rev-vdW-DF2 predicts that the Co(PF3)2/Co(0001) adsorption system (remark: this method missed its lab check; a bond is so stretched that an adsorbate may be little more than its pieces; a ligand is bound by another atom than usual) has a reaction energy to form it from solid cobalt and gaseous HF, PH3 and H2 of -4.56 eV.
RPBE predicts that the surface monovacancy on fcc Rh(210) (unreconstructed) (remark: not checked against measurements; this ideal face wouldn't be stable in equilibrium) has a formation energy referenced to the bulk of 0.00 eV.